Computed values

Formula, Functional, Remark, Log10 of the desorption rate constant in s⁻¹ (200 °C), Log10 of the desorption rate constant in s⁻¹ (300 °C), Log10 of the desorption rate constant in s⁻¹ (400 °C)
adsorbed cyclo-C(CO)CHCHCHCH on the (100) surface of iridium, detailed balance with unit sticking on optB88-vdW//rev-vdW-DF2, the same calculation in rev-vdW-DF2 missed its lab check on binding energies, -22.3, -15.1, -10.1
cyclo[CH2CH2CHCHCHCHCHCH]* on Al/Cu-terminated η2 CuAl (001) (cell axes b < c < a), detailed balance with unit sticking on r2SCAN+rVV10//rev-vdW-DF2, the same calculation in rev-vdW-DF2 missed its lab check on binding energies, -10.9, -5.8, -2.3
HCOOH adsorbed on Rh(100), detailed balance with unit sticking on optB88-vdW//rev-vdW-DF2, the same calculation in rev-vdW-DF2 missed its lab check on binding energies, 7.8, 9.2, 10.1
Mo(C6H6)2 adsorbate on a Mo/Si-terminated (110) slab of tetragonal MoSi2, detailed balance with unit sticking on optB88-vdW//rev-vdW-DF2, the same calculation in rev-vdW-DF2 missed its lab check on binding energies, 6.4, 8.1, 9.2